{"compound": "zinc telluride", "space_group": "No. 216", "system": "H interstitial at the Te-core 30° Shockley partial dislocation, Burgers vector 1/6⟨112⟩, line along ⟨110⟩, glide plane (111), lowest core structure found, one defect per 17.3 Å of line", "method": "r2SCAN", "dNN(H), bulk, q = +1 [Å]": 1.69, "Löwdin atomic charge on H in the bulk (q = +1) [e]": -0.10}
{"compound": "molybdenum", "space_group": "No. 229", "system": "H interstitial at a ⟨100⟩ edge dislocation, Burgers vector ⟨100⟩, line along ⟨011⟩, glide plane (011), one defect per 8.9 Å of line", "method": "PBEsol", "bulk value of the shortest H bond length [Å]": 1.82, "net charge on the hydrogen atom from Löwdin population analysis, in the bulk [e]": -0.13}